Computed values

Task: estimate the the RPA on a reaction (on r2SCAN's orbitals, with some energies from r2SCAN) result for MnTi2F9 in P-3m1 (remark: from its rivals).
Answer: V$_{avg}$ (RPA, vs. Li, lower cutoff 1.5 V) 2.05 V

Q: What does r²SCAN give for BaZrN$_{2}$ in P4/nmm?
A: The E$_{f}$ is -1.53 eV/atom.

Task: estimate the r²SCAN result for NbIn$_{5}$Al in Pmm2.
Answer: E$_{f}$ -0.07 eV/atom

Task: estimate the PBEsol+DMFT at 600 K with no U on the anions, paramagnetic result for CaFeO$_{2}$ in P-42$_{1}$m (double counting: following, bands: pbesol, kelvin: 600).
Answer: calculated paramagnetic-phase band gap from dynamical mean-field theory 1.3 eV, largest screened local moment along one axis from paramagnetic DMFT 3.71 Bohr magnetons and largest instantaneous local magnetic moment along one axis from DMFT 3.76 Bohr magnetons

Q: What does r2SCAN+rVV10 give for NiAgZnBi2 in P1?
A: The ρ is 9.72 g/cm³, the energy relative to the most stable decomposition products is 81 meV atom⁻¹, the cohesive energy E$_{c}$ is 2.99 eV/atom and the density of states at the Fermi level is 0.36 per eV per atom.

Task: estimate the r2SCAN+rVV10 result for SrCaAu2As2 in Pmma.
Answer: E$_{f}$ -1.01 eV/atom

Q: What does r²SCAN give for Be$_{2}$Al$_{6}$O$_{11}$ in P-1?
A: The shear modulus G is 148 GPa and the E-modulus is 366 GPa.

Q: What does PBEsol give for Co$_{2}$Ni$_{6}$Cu$_{2}$H$_{5}$ in P-3m1?
A: The ρ is 8.61 g/cm³, the energy relative to the most stable decomposition products is 43 meV atom⁻¹ and the density of states at the Fermi level is 0.62 per eV per atom.

Q: What does r²SCAN give for CrVZr2As2 in Pmc2_1, no. 26?
A: The ρ is 7.16 g/cm³, the energy relative to the most stable decomposition products is 63 meV atom⁻¹, the cohesive energy E$_{c}$ is 5.08 eV/atom and the density of states at the Fermi level is 0.28 per eV per atom.

Task: estimate the r²SCAN result for Sc2(CN2)3 in R-3c.
Answer: compression modulus 88 GPa

Q: What does r²SCAN give for Er2LuC2 in Fddd?
A: The volume is 19.1 Å³/atom.

Task: estimate the r²SCAN result for CrGe$_{4}$ in P-3m1.
Answer: ρ 5.41 g/cm³, energy relative to the most stable decomposition products 27 meV atom⁻¹, cohesive energy E$_{c}$ 3.78 eV/atom and density of states at the Fermi level 0.04 per eV per atom

Q: What does r²SCAN give for Zr$_{2}$Fe in I4/mcm?
A: The largest local moment is 2.26 Bohr magnetons, the saturation magnetization is 0.32 T, the magnitude of the spin polarization at the Fermi level is 29 % and the FM stabilisation energy against the most favourable competing order is 16 meV per magnetic atom.

Q: What does r2SCAN+rVV10 give for RhNb$_{2}$O$_{7}$ in P2$_{1}$/c?
A: The E$_{f}$ is -2.33 eV/atom.

Q: What does r2SCAN+DMFT at 600 K with a fixed double counting give for Mn2Ni2SiAs in R3m (double counting: fixed, kelvin: 600)?
A: The magnetic-ion share of the DMFT DOS at the gap edge where that share is smaller (0 if gapless or if a wide band sets the gap) is 0.00 %.

Task: estimate the r²SCAN result for the (0001) surface of NaLiGaGe in P-3m1.
Answer: E$_{vac}$ − E$_{F}$ 2.41 eV

Q: What does r2SCAN+U give for CuCoF3 in P-1?
A: The E$_{f}$ is -1.94 eV/atom.

Task: estimate the r²SCAN result for NdCoIn$_{2}$ in Pmma (remark: 4f moments left out; the magnetic order is undecided).
Answer: total magnetic moment per atom 0.46 Bohr magnetons per atom

Q: What does r2SCAN+DMFT at 600 K with a fixed double counting, paramagnetic give for Co$_{4}$Rh$_{5}$Be$_{3}$ in P4/mmm (double counting: fixed, bands: r2scan, kelvin: 600)?
A: The calculated paramagnetic-phase band gap from dynamical mean-field theory is 0.0 eV, the largest screened local moment along one axis from paramagnetic DMFT is 0.88 Bohr magnetons and the largest instantaneous local magnetic moment along one axis from DMFT is 1.67 Bohr magnetons.

Q: What does r²SCAN give for ZnAl$_{2}$B$_{2}$ON$_{4}$ in P2$_{1}$?
A: The calculated direct band gap is 3.06 eV.

Q: What does r²SCAN give for Zr$_{4}$Ta$_{17}$Mn$_{16}$ in I4/mmm?
A: The total magnetic moment per atom is 0.00 Bohr magnetons per atom.

Q: What does r²SCAN give for Ba$_{2}$ZnBi$_{2}$ in Pmmn (treated as non-magnetic)?
A: The calculated band gap is 0.00 eV.

Task: estimate the r2SCAN+rVV10 result for RuWO$_{4}$N in Cmmm.
Answer: total magnetic moment per atom 0.00 Bohr magnetons per atom

Task: estimate the r2SCAN+rVV10 result for Ga$_{2}$(CN$_{2}$)$_{3}$ in R-3c.
Answer: ρ 3.49 g/cm³ and cohesive energy E$_{c}$ 5.38 eV/atom

Q: What does r²SCAN give for Na2AgSiO4 in P4/nmm?
A: The shear modulus G is 36 GPa and the E-modulus is 93 GPa.

Q: What does r2SCAN+rVV10 give for Ga$_{2}$SiTe$_{5}$ in P4$_{2}$/m?
A: The ρ is 5.25 g/cm³, the energy relative to the most stable decomposition products is 24 meV atom⁻¹ and the cohesive energy E$_{c}$ is 3.17 eV/atom.

Q: What does r2SCAN+rVV10 give for NaAsSe$_{2}$ in Pc?
A: The compression modulus is 21 GPa.

Q: What does r2SCAN+rVV10 give for Au$_{2}$(O$_{2}$)F$_{6}$ in P-1?
A: The calculated direct band gap is 0.12 eV.

Q: What does r²SCAN give for Y$_{7}$Ge in C2/m?
A: The volume is 31.2 Å³/atom.

Task: estimate the r²SCAN result for W$_{9}$Si in P4/nmm.
Answer: total magnetic moment per atom 0.00 Bohr magnetons per atom

Task: estimate the r²SCAN result for MnFe in P4/mmm.
Answer: ρ 7.25 g/cm³, energy relative to the most stable decomposition products 62 meV atom⁻¹, cohesive energy E$_{c}$ 3.89 eV/atom and density of states at the Fermi level 0.42 per eV per atom

Q: What does r2SCAN+U give for BaFe$_{2}$TiO$_{6}$ in R-3m?
A: The largest local moment is 3.77 Bohr magnetons, the saturation magnetization is 0.00 T and the FM stabilisation energy against the most favourable competing order is -79 meV per magnetic atom.